Crystal & Symmetry & Case & Functional & Remark & Result \\
\hline
zirconium nitride (Zr₆N) & P3̄1m, No. 162 & - & phonons alone in r2SCAN, at 300 K & - & electron MFP at 300 K (r²SCAN, incl. SOC correction if any) 3.5 nm; r2SCAN electron-phonon resistivity at 300 K, SOC-corrected where applicable 89.88 μΩ cm \\
WC-type ZrSe & - & - & r²SCAN & - & daylight transmittance at a film thickness of 200 nm 0.00 %; −ε1/ε2 at 555 nm 0.00; reflectance R at λ = 555 nm 46 %; polarization-dependent reflectance difference (555 nm) 5 points \\
Y₂Ir₂In intermetallic & Immm, No. 71 & - & r²SCAN & - & √⟨v_F²⟩ 4.18 10⁵ m/s; plasma frequency ωp along a 4.57 eV; Drude plasma frequency for E ∥ b 2.98 eV; c-axis plasma frequency 3.53 eV \\
CdZn₄Se₄S & I4̄, No. 82 & - & HSE & - & calculated VBM–CBM gap 2.3 eV \\
iron germanide (Fe₁₃Ge₂) & P1̄, No. 2 & - & r2SCAN+rVV10 & - & calculated density 8.17 g cm⁻³; formation energy with respect to competing phases 11 meV/atom; crystal binding energy relative to isolated atoms 4.86 eV/atom; N(EF) 0.50 per eV per atom \\
Th2Zn17-type Sm₂Fe₁₅Al₂ & - & - & r²SCAN & - & K0 121 GPa \\
barium tungsten oxide (BaW₄O₁₂) & Im3̄m, No. 229 & - & r²SCAN & without scattering by electrons; metallic, and in good metals electrons carry most of the heat; the lattice part leaves out scattering by electrons, so may be too high & a-axis lattice thermal conductivity at 300 K (r2SCAN, phonon BTE) 18.34 W/(m K); b-axis κl at T = 300 K obtained by solving the BTE with the r²SCAN functional 18.34 W/(m K); lattice thermal conductivity along the c axis at 300 K (BTE, r2SCAN) 18.34 W/(m K); direction-averaged phonon thermal conductivity of the isotopically pure crystal at 300 K from the Boltzmann transport equation with r2SCAN 18.43 W/(m K); phonon thermal conductivity κph in the direction where it is highest, from the Boltzmann equation with r2SCAN at 300 K 18.34 W/(m K) \\
Ruddlesden–Popper Sr3Ti2O7 & I4/mmm & - & Boltzmann equation in r2SCAN & - & coherence fraction κC/(κP + κC) at 300 K from r2SCAN BTE calculations 17.42 %; r2SCAN Boltzmann-transport lattice thermal conductivity anisotropy (highest/lowest direction) at 300 K 1.95; lowest principal lattice thermal conductivity at 300 K from the phonon Boltzmann equation with r2SCAN force constants 2.91 W/(m K); mean relative phonon linewidth at 300 K (BTE, r2SCAN) 4.16 %; r2SCAN direction-averaged lattice thermal conductivity κL at 300 K 4.76 W/(m K) \\
chalcopyrite LiGaTe₂ & - & - & r2SCAN+rVV10 with the gap of HSE06, with independent particles & - & largest principal value of the long-wavelength refractive index n∞ 2.62; single-oscillator energy E0 4.7 eV \\
Ti8GeSi7 & P-1 & - & r²SCAN & - & K0 152 GPa \\
magnesium vanadium oxide (Mg₃V₂O₈) & Cmce, No. 64 & - & AMSET (on r2SCAN's bands) & - & μe in the photodiode 3.4 cm² V⁻¹ s⁻¹; μh (photodiode) 5.0 cm² V⁻¹ s⁻¹ \\
Pb₃GeS₄ (100) surface & I4/mmm, No. 139 & - & r2SCAN+rVV10 & perhaps lowered by a distortion & E_surf 0.3 J/m^2 \\
calcium copper silicide (Ca₃Cu₄Si₄) & Immm, No. 71 & (112)-oriented surface & r²SCAN & - & E_surf 1.2 J/m^2 \\
B2 MnNi & Pm3̄m, No. 221 & - & r2SCAN+DMFT at 600 K with a fixed double counting & - & sensitivity of the electrical resistivity to a factor-of-ten decrease in the assumed scattering rate 18 %; electronic thermal conductivity κe in the paramagnetic state at 600 K from DMFT 12.5 W/(m K) \\
copper magnesium aluminum selenide (CuMg₂AlSe₄) & Pmn2₁, No. 31 & (010)-oriented surface & r²SCAN & - & E_surf 0.5 J/m^2 \\
scandium zirconium oxide (Sc₆Zr₂O) & C2/m, No. 12 & - & Meep, on r2SCAN & - & polarization extinction ratio (PER) of the wire grid at 248 nm 19.4 dB; WGP transmittance at 248 nm 43 % \\
AgZn2InS4 & I-42m & - & r²SCAN & - & formation enthalpy -0.8 eV/atom \\
ordered In₀.₂₅Ga₀.₇₅Sb & P4̄3m, No. 215 & - & r2SCAN+rVV10 & - & calculated density 5.62 g cm⁻³; formation energy with respect to competing phases 14 meV/atom; crystal binding energy relative to isolated atoms 3.06 eV/atom \\
chalcopyrite AgAlSe₂ & - & - & TASK & - & TASK-calculated energy separation between the lowest direct gap and the fundamental gap 0.00 eV \\
beryllium tin antimonide (BeSnSb₂) & I4̄2d, No. 122 & (110)-oriented surface & r2SCAN+rVV10 & - & E_surf 0.8 J/m^2 \\
Sc₂TeO₆ & P321, No. 150 & - & r²SCAN & - & K0 168 GPa \\
ordered Mg₀.₅Zn₀.₅S & P4̄m2, No. 115 & - & B3LYP & - & volume 22 Å³ per atom \\
CaRu₂SiC & Cmcm, No. 63 & - & isotropic Eliashberg theory in r2SCAN & - & superconducting critical temperature Tc from the isotropic Eliashberg equations 8.0 K \\
manganese vanadium oxide (MnVO₄) & C2/c, No. 15 & double counting: following, bands: r2scan, kelvin: 600, wavelength: 633 & r2SCAN+DMFT at 600 K with no U on the anions & - & paramagnetic band gap in the DMFT optical calculation 1.2 eV; R(633 nm) from DMFT 18 %; α(633 nm) from DMFT 3.6 per μm; photon energy at α = 5 × 10⁴ cm⁻¹ for an insulator in DMFT 2.1 eV; α_sol (200 nm film, DMFT) 40.1 % \\